Heusler MnNi2Sb by r²SCAN -> mean Bader charge (Ni) -0.33 e, mean Bader charge (Mn) 0.73 e, mean Bader charge (Sb) -0.07 e
GaN2PTi4 in P-6m2 by r²SCAN -> mean Bader charge (Ti) 1.54 e, mean Bader charge (Ga) -1.01 e, mean Bader charge (P) -1.37 e, mean Bader charge (N) -1.89 e